Computed values

r2SCAN+rVV10 predicts that isolated Li atom on defective free-standing ML 1T-HfSe2 (one V_Se, upper Se sublayer) (where it lands from above) (remark: this method missed its lab check) has a h above the central plane of the sheet of 2.33 Å.

r2SCAN+rVV10 predicts that one Ca atom on free-standing monolayer 1H-WSe2 with one W vacancy (at its deepest site) has a h above the central plane of the sheet of 0.00 Å, a net atomic charge of Ca from Bader analysis of 1.33 e, a Hirshfeld magnetic moment of Ca of 0.08 μB, a total magnetization of 2 μB, a shortest Ca-Se distance of 2.74 Å and a shortest Ca-W distance of 3.44 Å.